First-principles data

compound, space group, system, theory, theoretical bandgap [eV]
Ga2InP3, C2221, on the lattice of InGa2As3, DFT (r2SCAN), 1.0